DFT results

Task: estimate the LAK on r²SCAN geometries result for a Ga atom (bonded to 5 O at 1.90 to 2.10 Å) in amorphous Ga₂O₃ (a-Ga₂O₃) (defect-free quenched configuration #7) (remark: such values missed their lab check; a learned potential made the glass).
Answer: quadrupole coupling C_Q of ⁷¹Ga 19.0 MHz

Q: What does LAK on r²SCAN geometries give for a Ga atom (bonded to 4 O; 3.19 Å from the defect) at an O vacancy (charge +2; the missing O was bonded to 1 In and 2 Ga; nearest metals In at 2.2 Å, Ga at 2.4 Å, Ga at 3.2 Å, In at 3.7 Å and Ga at 3.8 Å) in amorphous In-Ga-Zn-O (In:Ga:Zn = 3:2:1) (remark: such values missed their lab check; a learned potential made the glass)?
A: The quadrupole coupling C_Q of ⁷¹Ga is 21.6 MHz.

Task: estimate the LAK on r²SCAN geometries result for a Ga atom (bonded to 5 O at 1.81 to 2.20 Å) in amorphous ternary oxide containing indium and gallium in a mole ratio of 1 to 5 (defect-free quenched configuration #5) (remark: such values missed their lab check; a learned potential made the glass; the sign means little, as η is near 1).
Answer: quadrupole coupling C_Q of ⁷¹Ga -23.4 MHz

Q: What does r²SCAN give for a Ga atom (bonded to 4 O; 3.85 Å from the defect) at an O vacancy (charge +2; the missing O was bonded to 3 Ga; nearest metals Ga at 1.7 Å, Ga at 2.4 Å, Ga at 2.7 Å, Ga at 2.9 Å and Ga at 3.2 Å) in amorphous ternary oxide containing gallium and zinc in a mole ratio of 5 to 1 (remark: such values missed their lab check; a learned potential made the glass)?
A: The quadrupole coupling C_Q of ⁷¹Ga is 25.5 MHz and the field-gradient asymmetry η is 0.45.